First-principles data

TaV3O10 (space group P1)
functional: PBEsol
mixing energy relative to Ta₂O₅ and V₂O₅ in the C2/c structure: 7.684 meV atom⁻¹